Computed values

According to PBEsol, KIrF6 (R-3m) has a volume of 15.4 Å³/atom.
At the MACE-MPA-0 (machine-learned potential) level, Mn4Ga4AlIn3 (Imm2) (remark: not the ground state) shows a volume of 18.3 Å³/atom.